DFT results

| Compound | Space group | Case | Functional | Remark | Defect formation energy [eV] |
|---|---|---|---|---|---|
| LiCaAs | P4/nmm | neutral Ca-on-Li antisite, 24-atom cell, from the pure elements | HSE06 | doubtful: it includes the strain energy of another functional's geometry | 2.15 |
| Al3Pt2Y | P-3m1, trigonal | neutral vacant platinum site (VPt), 54-atom cell, from the pure elements | BEEF-vdW | doubtful: it includes the strain energy of another functional's geometry | 2.41 |